We ran r2SCAN on Cs2PbZn2S4 (space group C2/m, no. 12) ((001) in-plane biaxial strain of -0.8%) and found that its onset of strong absorption (10 per μm) is 3.431 eV, its reflectance at 589 nm is 19.10 %, its refractive index at 589 nm is 2.553, its extinction coefficient at 589 nm is 0.000, its refractive index at 193 nm is 1.760 and its extinction coefficient at 193 nm is 1.326.
We ran PBEsol on AlNb2Mo (space group P4/mmm, no. 123) and found that its lowest optical phonon at the zone centre (negative if imaginary) is 142.9 cm⁻¹.
We ran SevenNet-l3i5 (machine-learned potential) on Au6In5 (space group C2/m) (remark: doubtful: it relaxed to a cell whose proportions differ from the given one's by over 8%) and found that its volume is 22 Å³ per atom.
When AuZn2 (space group Immm, no. 71) is calculated with PBEsol, the volume is 15 Å³ per atom.